Compound, Symmetry, Theory, Remark, E_form [eV/atom]
trigonal Nb4TiSe8Te2, P3m1, PET-MAD-S 1.6 (machine-learned potential), doubtful: it includes the strain energy of another functional's geometry, -0.9
tetragonal Nb-Mn-Al compound Nb2Mn3Al, P4/mmm, r2SCAN-L, doubtful: it includes the strain energy of another functional's geometry, -0.1